Within PBEsol, trigonal LaAlSi2 (No. 164) is found to have an energy of formation of -0.55 eV per atom. triclinic MnCoPd2Ni8 (No. 2) (biaxial ε_∥ = +2.4%, (001) plane) was studied in PBEsol, where its density of states within about 0.4 eV of the Fermi level equals 1.369 states/eV per atom, its spin polarisation near the Fermi level equals -52.22 %, its largest spin moment on one atom equals 3.374 μB, its energy relative to the unstrained cell equals 15.26 meV/atom and its mean in-plane stress, positive in tension equals 8.571 GPa. trigonal Cs3RbK2P2 (No. 156) was studied in PBEsol+D3(BJ) (remark: doubtful: the gap is so narrow that the bands may be crossed or inverted), where its computed smallest direct gap equals 0.289 eV. Within HSE06, BiMoN3 (Ama2) (+2% uniaxial strain along [100]) is found to have a longest distance from N to its first shell of neighbours of 2.072 Å and a mean transverse strain of -0.866 %. Within DD-r2SCANH, tetragonal Ga4AlP5 (No. 119) is found to have a computed smallest direct gap of 2.324 eV and a median energy of the optical transitions of 5.466 eV. lanthanum stannate pyrochlore was studied in PBE0, where its computed band gap equals 5.19 eV. In experiments on it, the band gap is 4.5 eV (pyrochlore). Within r2SCAN+D3(BJ)-ATM, C9H7N5 (P-1) (at 3 GPa) is found to have a mean electron mass of 2.48 electron masses. Within HSE06, tetragonal NaCu2AsSe4 (No. 111) (remark: doubtful: it includes the strain energy of another functional's geometry) is found to have an energy of formation of -0.17 eV per atom. cubic DyCuPb (No. 216) was studied in MACE-MPA-0 (machine-learned potential), where its longitudinal speed of sound in a polycrystal equals 3.535 km/s, its transverse speed of sound in a polycrystal equals 2.003 km/s and its elastic Debye temperature equals 231.1 K. Within HSE06, Nb3Ru4Pt (I4/mmm) (remark: doubtful: it includes the strain energy of another functional's geometry) is found to have an energy of formation of -0.39 eV per atom. tetragonal NaFe2Sb2 (No. 139) was studied in PBEsol, where its volume equals 20.5 Å³ per atom. tetragonal Sr4Zn (No. 139) (biaxial ε_∥ = +2.4%, (100) plane) was studied in AM05, where its computed band gap equals 0.00 eV. Within DD-r2SCANH, tetragonal AlHfTaO6 (No. 102) is found to have a computed band gap of 5.15 eV. Within PBEsol, KLiWO4 (I-4) is found to have a static permittivity of 4.8. Within MN15-L, cubic CoCu3 (No. 221) is found to have a net moment of 0.47 μB per atom. rhombohedral Nb5V2 (No. 166) was studied in PET-OMat-S (machine-learned potential), where its volume equals 17.0 Å³ per atom.